We ran r2SCAN meta-GGA on a Ge2Si≡Si• center near the interface of HfO2/SiO2 with Si0.75Ge0.25(001) coherently strained to Si (0.6 Å into the Si0.75Ge0.25 from interface 4, the lower (001) face of Si0.75Ge0.25 against SiO2, total charge -1, reaction: Si-H → H in one of that atom's back bonds) (remark: one path at one site in one model; the bonds that change differ from those named; the same calculation in HSE06 missed its lab check) and found that its energy of the final state relative to the neutral passivated site alone and an electron at the conduction edge of Si0.75Ge0.25 is 1.69 eV.